According to rev-vdW-DF2, CO(ads) → C(ads) + O(ads) on Mo(110) covered with 6.2 I atoms nm⁻² (cell cross-section 1.12 nm^2) (remark: not checked against measurements) has a reaction energy with each species adsorbed separately of -1.32 eV. At the r2SCAN ΔSCF on r2SCAN+rVV10 geometries level, a surface Zn atom (bonded to 4 O; 1.3 Å below the adsorbate-free surface's top heavy atom; one of 2 alike) beside the adsorbed product of the step O-H* + ZnMe2 → O-ZnMe* + CH4 on ZnO(0001) (wurtzite, hydroxylated, 5.6 bridging OH/nm²) (coverage = 0.92/nm2) (remark: its lab check passed, but had no case like this; the slab has an unscreened polarization field; the slab's own field lowers the top's lines by roughly 0.2 eV against the substrate's; its calibration, in a metal, may not carry over; the product may have lower forms) shows a BE(Zn 2p3/2) relative to E_vac of the surface prior to adsorption (single-line experimental calibration) of 1024.43 eV. According to DFT (PBEsol), the band of the symmetric In-C stretch of CH3 bonded to In (one mode per cell) at the reacting site after the step Hf-O-H* + InMe3 → Hf-O-InMe2* + CH4 (earlier: HfCl4 binds at O-H and loses Cl as HCl, then H2O replaces the grafted group's Cl with OH, releasing HCl (three times)) on α-cristobalite SiO2(101) with a single-silanol density of 4.9 nm⁻² (supercell cross-section 1.6 nm²) (remark: not checked against measurements; noisy force constants; the product may have lower forms) has an IR intensity per cell with the field normal to the surface of 0.0 km/mol. According to RPBE//rev-vdW-DF2, CCOH on Al/Cu-terminated η2-CuAl(001) (axis setting b < c < a) (remark: the same calculation in rev-vdW-DF2 missed its lab check) has a formation energy E_f with respect to gaseous CH4, H2O and H2 of 4.56 eV. At the HSE06 on r2SCAN+rVV10 geometries level, a BaTiO3-based perovskite alloy with 3 La on the Ba sublattice and 3 Al on the Ti sublattice per 8 formula units (stress-free monoclinic Cm structure, one SQS configuration) (remark: not checked against measurements) shows a theoretical Eg of 3.21 eV. According to DD-PBE0 on HSE06 geometries, a vanadium-for-titanium substitution in anatase titanium dioxide (q = +2, S = 1/2, approximately C1 symmetry) (remark: a lower, rearranged state exists) has a total spin population on the O atoms of 1.07 electrons, a total spin population on the Ti atoms of -0.04 electrons and a total spin population on the V atoms of -0.03 electrons. According to DD-RSH-CAM, a carbon-for-oxygen substitution in normal spinel magnesium aluminate (remark: an unsure finite-size correction; the host's gap may be too wide) has a charge-state transition level (6+/4+) referenced to the VBM of 2.86 eV and a charge-state transition level (6+/4+) under the CBM of 6.38 eV. According to binary-encounter-Bethe (BEB) theory on G0W0 levels//ωB97X-D3(BJ), gaseous AsH(SiH3) (name: hydrido(silyl)arsenic) (remark: not checked against measurements) has a Maxwell-averaged electron ionisation rate coefficient ⟨σv⟩ at Te = 2 eV of 4.1e-16 m³/s, a Maxwell-averaged electron ionisation rate coefficient ⟨σv⟩ at Te = 3 eV of 3.1e-15 m³/s, a Maxwell-averaged electron ionisation rate coefficient ⟨σv⟩ at Te = 5 eV of 1.8e-14 m³/s and a Maxwell-averaged electron ionisation rate coefficient ⟨σv⟩ at Te = 10 eV of 8.2e-14 m³/s. According to r2SCAN molecular dynamics, one impact of a neutral 25 eV Ar atom on Si(100)-(2×1), with one H on each dimer atom, after adding 2.5 HCl per nm² (projectile launched perpendicular to the surface, aimed to miss hydrogen 0.8 Å deep by 0.89 Å and silicon 2.1 Å deep by 0.40 Å, 0 K substrate, depths taken from the highest host atom, negative above it) (remark: one trajectory, not a mean) has a projectile–nearest-atom separation at 35.1 fs of 1.69 Å, a projectile–nearest-atom separation at 56.8 fs of 2.48 Å, a projectile–nearest-atom separation at 131.9 fs of 2.78 Å, a projectile–nearest-atom separation at 209.3 fs of 2.48 Å, a projectile–nearest-atom separation at 296.5 fs of 3.20 Å and a projectile–nearest-atom separation at 353.7 fs of 3.76 Å. According to rev-vdW-DF2, Ni(CH3N(CH2)CH2CH2N(CH3)CH3)Cl2(ad) → NiCl2(ad) + CH3N(CH2)CH2CH2N(CH3)CH3(ad) on NiAl(110) (Al/Ni termination) (remark: this method missed its lab check) has a reaction barrier measured from the adsorbed reactant of 0.47 eV. At the r2SCAN meta-GGA level, a Zn atom (neighbours O at 1.98, 2.00, 2.06 and 2.35 Å; H at 1.68 Å; nearest metal Zn at 2.65 Å; 1.68 Å from the defect) at interstitial H (charge -1; as H on metal; nearest metals Zn at 1.7 Å, In at 1.9 Å, Zn at 2.6 Å, In at 3.2 Å and In at 3.3 Å) in amorphous In-Ga-Zn-O (In:Ga:Zn = 5:1:3) (remark: not checked against measurements; a learned potential made the glass; usually not the lowest form at this charge; includes a lasting rearrangement of the glass; without the cell's charged background, about 0.2 eV higher per unit of positive charge; with the core hole its sign may differ) shows a Zn 1s XPS binding energy shift (initial-state approximation) referenced to the mean of all Zn sites in the defect-free film of 0.46 eV and a defect-induced initial-state shift in the Zn 1s binding energy of the same atom of 0.05 eV. According to PBEsol ΔSCF on r2SCAN+rVV10 geometries, an O atom (in CHO2; bonded to C, and to In of the surface; one of 2 alike) of the adsorbed product of the step OH* + HCOOH → O2CH* + H2O on OH-terminated bixbyite In2O3(111) with a bridging OH density of 3.4 nm⁻² (coverage = 0.56/nm2) (remark: the product may have lower forms) has a BE(O 1s) relative to E_vac of the surface prior to adsorption (single-line experimental calibration) of 536.43 eV and a ΔEB(O 1s) relative to the substrate line of 2.37 eV. At the rev-vdW-DF2 with spin-orbit coupling level, two-layer CaI2 with antiparallel alignment and atomic planes ordered AbC AcB from bottom to top (registry given bottom first, anions in caps) (remark: not checked against measurements) shows a valence band maximum at the Γ point with respect to the top-surface vacuum level of -6.424 eV, a layer-projected weight of the valence band maximum (VBM) on layer 1 from the bottom of 46 %, a layer-projected weight of the valence band maximum (VBM) on layer 2 from the bottom of 54 %, a CBM at M vs. vacuum (top surface) of -3.084 eV, a CBM weight on layer 1 from the bottom of 58 % and a CBM weight on layer 2 from the bottom of 42 %. According to DD-r2SCAN, Si on Hf's site next to Si on Hf's site in monoclinic HfO2 (P21/c) (net spin 1 μB at charge +1 and 0 μB at charge 0) (remark: such values missed their lab check) has an effective phonon energy ħΩ in charge state +1, along the +1/0 configuration coordinate of 28 meV, a structural relaxation energy of the q = 0 state from the atomic positions of the q = +1 state of 1.86 eV, a Huang-Rhys parameter for charge state 0, from the relaxed geometry of charge state +1 of 52, an effective phonon energy ħΩ in charge state 0, along the +1/0 configuration coordinate of 32 meV and a full width at half maximum of the emission band at 0 K for electron capture at charge +1 of 0.67 eV. At the HSE06 ΔSCF on r2SCAN+rVV10 geometries level, a Si atom (bonded to 4 F, and to N of the surface) of intact adsorbed SiF4 on pristine β-Si3N4(0001) (coverage = 0.67/nm2) (remark: its lab check passed, but had no case like this; the surface is metastable, as it has a lower form; partly dissociated, with a bond stretched by over 18%; at best metastable, as a reacted form is lower) shows a BE(Si 2p3/2) relative to E_vac of the surface prior to adsorption (single-line experimental calibration) of 111.02 eV and a ΔEB(Si 2p3/2) relative to the substrate line of 4.21 eV. According to r2SCAN meta-GGA, a bismuth-for-indium substitution in zincblende indium phosphide (charge-state-specific ground-state geometry) has a V_rel (q = +1, EF = VBM) of 13.6 Å3, a charge-state +1 relaxation volume, Fermi level pinned to the conduction band edge of 27.2 Å3, a change in formation energy per unit tensile biaxial strain in the (001) plane for charge state +1 with the Fermi level at the valence band maximum of -52 meV/% and a first derivative of the defect formation energy with respect to tensile strain, [110] uniaxial stress, q = +1, Fermi level pinned at the top of the valence band of -26 meV/%. According to rev-vdW-DF2 on r2SCAN+rVV10 geometries, the reaction Ge-Ge + H2 → Ge-H + H-Ge of one molecule with one Ge-Ge bond in amorphous GeSe network (for cleavage of one 2.65 Å bond chosen for its low TS energy, with attack on Ge bound to 2 Se and 2 Ge, the leaving-group Ge joined to 2 Se and 2 Ge at 92°, 114° and 116° to the cleaved bond) (remark: not checked against measurements; a learned potential made the glass) has an energy of the pre-reaction complex relative to the gas-phase molecule and the bare glass of 0.24 eV. At the r2SCAN+rVV10 level, the band of the N-H stretch of weakly hydrogen-bonded NH bonded to Al and Hf (one mode per cell) at the reacting site after the step N-H* + Hf(NEtMe)4 → N-Hf(NEtMe)3* + HNEtMe on AlN(10-10) passivated with one NH2 group on every outermost Al and one H atom on every outermost N (supercell cross-section 0.9 nm²) (remark: noisy force constants; the product may have lower forms) shows a vibrational frequency in the harmonic approximation of 3401 1/cm and a harmonic frequency with H replaced by D of 2480 1/cm. At the r2SCAN+rVV10//rev-vdW-DF2 level, the reaction Ti(Cp)* → Ti* + (Cp)* on Si/Ti-terminated Ti5Si3(0001) (remark: this method puts whole depositions too far uphill; run without spin, with rev-vdW-DF2's change with spin added; the program warned about an electronic state) shows a reaction energy with each species adsorbed separately of 0.65 eV. At the r2SCAN+rVV10 level, the reaction SiCl2(g) + H* → SiHCl2* (insertion in a surface bond) at a surface Ge atom on H-covered Ge(111) (periodic surface cell, 1.25 nm²) (remark: not checked against measurements) shows an activation barrier relative to the adsorbed state of 0.48 eV, a relative energy of the transition state (zero = separated reactants) of -0.05 eV and an Ea,rev of 2.06 eV. According to HSE06 hybrid DFT, a bismuth-for-zirconium substitution in m-zirconia (charge 0, spin 1/2, about C1 symmetry, nucleus: O with 2 Zr at 2.05 to 2.14 Å and 1 Bi at 2.13 Å, 2.13 Å from the atom with the most spin) (remark: this charge is never the stable one) has a Fermi contact hyperfine coupling a_iso of ¹⁷O of -46.8 MHz, an A_dip(¹⁷O) (A∥ = A_iso + 2A_dip) of -18.4 MHz, a ¹⁷O quadrupolar coupling constant CQ of -4.19 MHz, an electric field gradient asymmetry parameter of 0.29, a Voronoi spin population of the atom of 0.108 electrons and a s contribution to the site's PAW-sphere spin magnetisation of 0.006 electrons. According to TASK on r2SCAN geometries, InSb (F-43m) with Te on 1.56% of the Sb sites (2.3×10²⁰ cm⁻³) (periodic array of neutral dopants, at the undoped r2SCAN+rVV10 lattice, no spin-orbit coupling) (remark: the same calculation in HSE06 missed its lab check) has a theoretical ΔEg on doping (host-like band edges) of -0.008 eV. According to r2SCAN on r2SCAN+rVV10 geometries, the reaction B-N + HBr → B-Br + H-N of one molecule with one B-N bond in H-containing amorphous SiBCN (8 at.% H, simulated as Si28B24N54C8H10) (cleaving one typical 1.44 Å bond, attacked B center with 2 N and 1 C ligands, leaving N linked to 2 B and 1 Si, angles to the bond at the leaving atom 98° and 129°) (remark: barely checked against measurements; the glass is a bond-switching model; this glass's gap and easiest reactions may be those of defects; probably about 0.2 eV too low, to judge by coupled cluster on molecules; the attacked bond doesn't fully break) has a transition-state energy relative to the gas-phase molecule and pristine glass of 2.85 eV and an energy barrier relative to the most stable pre-reaction complex at the bond of 0.23 eV. At the r2SCAN ΔSCF on r2SCAN+rVV10 geometries level, a C atom (bonded to H, 2 C and Ru; one of 5 alike) of intact adsorbed RuCp2 on clean Ru(0001) (coverage = 0.99/nm2) (remark: its lab check passed, but had no case like this; partly dissociated, with a bond stretched by over 18%; a charge-transfer final state, so the main line may lie higher) shows an EB(C 1s) (EF = 0, calibrated to one experimental line) of 284.82 eV.